compound; symmetry; functional; remark; result
ilmenite-type ZnGeO3; R-3; GGA-PBEsol; -; "arithmetic mean of the Voigt and Reuss shear moduli 55.89 GPa; E_Hill 152.4 GPa; C11 357.9 GPa; C12 162.2 GPa; C13 101.9 GPa; C33 263.6 GPa"
Ti8Al; I4/mmm; EAM (force field); -; "arithmetic mean of the Voigt and Reuss shear moduli 46.03 GPa; E_Hill 120.7 GPa; C11 181.2 GPa; C12 46.65 GPa; C13 88.08 GPa; C33 150.3 GPa"
Ti3Mo2Si3C8; P3m1, trigonal; PET-OMAD-S (machine-learned potential); -; "arithmetic mean of the Voigt and Reuss shear moduli 65.65 GPa; E_Hill 176.5 GPa; C11 300.1 GPa; C12 124.2 GPa; C13 122.8 GPa; C33 367.0 GPa"
Zr3InC; Pm-3m, cubic; SevenNet-l3i5 (machine-learned potential); -; "arithmetic mean of the Voigt and Reuss shear moduli 61.90 GPa; E_Hill 163.7 GPa; C11 286.5 GPa; C12 86.66 GPa; C44 44.46 GPa; Poisson's ratio from the Hill-averaged bulk and shear moduli 0.322"
RbLiPbCl6; P312; GGA-PBEsol; -; "arithmetic mean of the Voigt and Reuss shear moduli 5.68 GPa; E_Hill 14.91 GPa; C11 24.89 GPa; C12 11.19 GPa; C13 9.20 GPa"
CuNi3V4O14; P1, triclinic; r²SCAN; -; "arithmetic mean of the Voigt and Reuss shear moduli 33.95 GPa; E_Hill 91.08 GPa; highest spin moment of any atom 1.642 μB; mixing energy relative to Cu2V2O7 and Ni2V2O7 in the C2/c structure 0.671 meV/atom; Poisson's ratio from the Hill-averaged bulk and shear moduli 0.342; v_L (polycrystal) 6.056 km/s"
Ta5Pt; Cmmm; EAM (force field); -; "arithmetic mean of the Voigt and Reuss shear moduli 61.50 GPa; E_Hill 166.5 GPa; Poisson's ratio from the Hill-averaged bulk and shear moduli 0.354; v_L (polycrystal) 3.990 km/s; polycrystalline transverse sound velocity 1.899 km/s; Debye temperature from elastic constants 243.3 K"
ordered Cd0.25Hg0.75Te; I-42m, tetragonal; GGA-PBEsol; -; "arithmetic mean of the Voigt and Reuss shear moduli 14.08 GPa; E_Hill 37.98 GPa; C11 52.65 GPa; C12 36.46 GPa; C13 36.47 GPa; C33 52.51 GPa"
Cs2Tl3I5; C2/m; PET-MAD-S 1.6+D3(BJ) (machine-learned potential); -; "arithmetic mean of the Voigt and Reuss shear moduli 4.80 GPa; E_Hill 12.70 GPa; Poisson's ratio from the Hill-averaged bulk and shear moduli 0.324; v_L (polycrystal) 1.874 km/s; polycrystalline transverse sound velocity 0.957 km/s; Debye temperature from elastic constants 87.85 K"
Ca2LaAu2; P4/mbm, tetragonal; GGA-PBEsol; -; "arithmetic mean of the Voigt and Reuss shear moduli 20.30 GPa; E_Hill 53.76 GPa; C11 82.18 GPa; C12 46.26 GPa; C13 39.79 GPa; C33 55.32 GPa"
RbLuPo2; R-3m, rhombohedral; GGA-PBEsol; doubtful: it relaxed to a cell whose proportions differ from the given one's by over 8%; "arithmetic mean of the Voigt and Reuss shear moduli 16.21 GPa; E_Hill 40.55 GPa; Poisson's ratio from the Hill-averaged bulk and shear moduli 0.251; v_L (polycrystal) 2.546 km/s; polycrystalline transverse sound velocity 1.468 km/s; Debye temperature from elastic constants 145.0 K"
Cu8Li5Zn; C2/m, monoclinic; PET-MAD-S 1.6 (machine-learned potential); -; "arithmetic mean of the Voigt and Reuss shear moduli 29.98 GPa; E_Hill 79.72 GPa; frequency of the highest optical mode at Γ in the computed cell 502.1 1/cm; mixing energy relative to Cu4Zn3 and Cu4Li3 in the Immm structure -26.36 meV/atom; Poisson's ratio from the Hill-averaged bulk and shear moduli 0.330; v_L (polycrystal) 4.436 km/s"
Ti2TaMo3; P4mm, tetragonal; PET-OMAD-S (machine-learned potential); -; "arithmetic mean of the Voigt and Reuss shear moduli 43.92 GPa; E_Hill 121.4 GPa; C11 270.9 GPa; C12 128.6 GPa; C13 125.0 GPa; C33 251.1 GPa"
Ba2CrNbO6; Fm-3m, cubic; r²SCAN; not the ground state; "arithmetic mean of the Voigt and Reuss shear moduli 109.7 GPa; E_Hill 271.7 GPa; C11 314.4 GPa; C12 102.7 GPa; C44 112.3 GPa; highest spin moment of any atom 2.784 μB"
FeCoPt; Imm2, orthorhombic; EAM (force field); -; "arithmetic mean of the Voigt and Reuss shear moduli 46.74 GPa; E_Hill 129.8 GPa; Poisson's ratio from the Hill-averaged bulk and shear moduli 0.389; v_L (polycrystal) 4.255 km/s; polycrystalline transverse sound velocity 1.817 km/s; Debye temperature from elastic constants 266.2 K"
KRb3AuBr2Cl; Pm; GGA-PBEsol; -; "arithmetic mean of the Voigt and Reuss shear moduli 6.92 GPa; E_Hill 17.82 GPa; frequency of the highest optical mode at Γ in the computed cell 118.0 1/cm; mixing energy relative to Rb4AuBr2Cl and K4AuBr2Cl in the P2/m structure 3.518 meV/atom; Poisson's ratio from the Hill-averaged bulk and shear moduli 0.287; v_L (polycrystal) 2.480 km/s"
HfRh6Al5; Cmmm, orthorhombic; SevenNet-0 (machine-learned potential); -; "arithmetic mean of the Voigt and Reuss shear moduli 42.70 GPa; E_Hill 119.4 GPa; Poisson's ratio from the Hill-averaged bulk and shear moduli 0.398; v_L (polycrystal) 5.277 km/s; polycrystalline transverse sound velocity 2.171 km/s; Debye temperature from elastic constants 302.0 K"
PdAu7; Fm-3m; MACE-MPA-0 (machine-learned potential); -; "arithmetic mean of the Voigt and Reuss shear moduli 26.19 GPa; E_Hill 73.95 GPa; C11 161.3 GPa; C12 129.2 GPa; C44 36.35 GPa; Poisson's ratio from the Hill-averaged bulk and shear moduli 0.412"
V11Co; Immm; PET-OMat-S (machine-learned potential); -; "arithmetic mean of the Voigt and Reuss shear moduli 30.12 GPa; E_Hill 85.58 GPa; Poisson's ratio from the Hill-averaged bulk and shear moduli 0.421; v_L (polycrystal) 5.803 km/s; polycrystalline transverse sound velocity 2.146 km/s; Debye temperature from elastic constants 307.6 K"
NaSe; P63/mmc, hexagonal; DFT-LDA; -; "arithmetic mean of the Voigt and Reuss shear moduli 11.68 GPa; E_Hill 31.02 GPa; C11 45.38 GPa; C12 30.98 GPa; C13 14.46 GPa; C33 60.43 GPa"
Mo3Zn2N; P4132; SevenNet-0+D3(BJ) (machine-learned potential); -; "arithmetic mean of the Voigt and Reuss shear moduli 69.54 GPa; E_Hill 192.8 GPa; C11 350.9 GPa; C12 247.3 GPa; C44 84.67 GPa; Poisson's ratio from the Hill-averaged bulk and shear moduli 0.386"
BaGa4Al3; P4/mmm, tetragonal; PET-OMAD-S (machine-learned potential); -; "arithmetic mean of the Voigt and Reuss shear moduli 27.61 GPa; E_Hill 71.13 GPa; C11 86.67 GPa; C12 40.83 GPa; C13 34.51 GPa; C33 111.8 GPa"
AlPSe3; R3, rhombohedral; PET-OMAD-S+D3(BJ) (machine-learned potential); -; "arithmetic mean of the Voigt and Reuss shear moduli 17.17 GPa; E_Hill 45.26 GPa; C11 89.15 GPa; C12 54.82 GPa; C13 16.63 GPa; C33 51.48 GPa"
K2InCl3; Immm, orthorhombic; HSE; -; "arithmetic mean of the Voigt and Reuss shear moduli 8.17 GPa; E_Hill 21.26 GPa; Poisson's ratio from the Hill-averaged bulk and shear moduli 0.300; v_L (polycrystal) 3.356 km/s; polycrystalline transverse sound velocity 1.793 km/s; Debye temperature from elastic constants 186.7 K"
Li2ThBr6; P-31m, trigonal; MACE-MPA-0+D3(BJ) (machine-learned potential); -; "arithmetic mean of the Voigt and Reuss shear moduli 7.82 GPa; E_Hill 19.95 GPa; C11 35.04 GPa; C12 10.11 GPa; C13 5.55 GPa; C33 24.22 GPa"
GaAl3As3Sb; Amm2, orthorhombic; GGA-PBEsol; -; "arithmetic mean of the Voigt and Reuss shear moduli 36.33 GPa; E_Hill 91.80 GPa; Poisson's ratio from the Hill-averaged bulk and shear moduli 0.264; Vickers hardness (empirical model) 5.485 GPa"
SnGe2SSe5; Cm, monoclinic; PET-MAD-S 1.6+D3(BJ) (machine-learned potential); -; "arithmetic mean of the Voigt and Reuss shear moduli 17.02 GPa; E_Hill 44.89 GPa; frequency of the highest optical mode at Γ in the computed cell 316.6 1/cm; mixing energy relative to Sn3SSe5 and Ge3SSe5 in the P31m structure 17.76 meV/atom; Poisson's ratio from the Hill-averaged bulk and shear moduli 0.318"
Ta3VMn2Os2; I4mm, tetragonal; MACE-MPA-0 (machine-learned potential); -; "arithmetic mean of the Voigt and Reuss shear moduli 98.30 GPa; E_Hill 262.7 GPa; frequency of the highest optical mode at Γ in the computed cell 259.5 1/cm; mixing energy relative to Ta2MnOs and V2MnOs in the P4/mmm structure 22.73 meV/atom; Poisson's ratio from the Hill-averaged bulk and shear moduli 0.337; v_L (polycrystal) 5.098 km/s"
TiNb2Co4Ge4; Imm2, orthorhombic; MACE-MPA-0 (machine-learned potential); -; "arithmetic mean of the Voigt and Reuss shear moduli 86.50 GPa; E_Hill 226.9 GPa; frequency of the highest optical mode at Γ in the computed cell 323.4 1/cm; mixing energy relative to Ti3Co4Ge4 and Nb3Co4Ge4 in the Immm structure -2.873 meV/atom; Poisson's ratio from the Hill-averaged bulk and shear moduli 0.311; v_L (polycrystal) 6.205 km/s"
TaCo2NiSi5; P3m1, trigonal; PET-OMat-S (machine-learned potential); -; "arithmetic mean of the Voigt and Reuss shear moduli 73.23 GPa; E_Hill 190.5 GPa; C11 256.8 GPa; C12 103.0 GPa; C13 112.0 GPa; C33 268.1 GPa"
Mn3Fe3Co2Ni2; P4mm, tetragonal; PET-OMat-S (machine-learned potential); -; "arithmetic mean of the Voigt and Reuss shear moduli 86.26 GPa; E_Hill 200.5 GPa; C11 247.0 GPa; C12 -28.10 GPa; C13 71.08 GPa; C33 169.8 GPa"
BaAuO2; P63/mmc, hexagonal; MACE-MPA-0 (machine-learned potential); -; "arithmetic mean of the Voigt and Reuss shear moduli 12.77 GPa; E_Hill 34.71 GPa; C11 56.84 GPa; C12 24.50 GPa; C13 31.52 GPa; C33 96.31 GPa"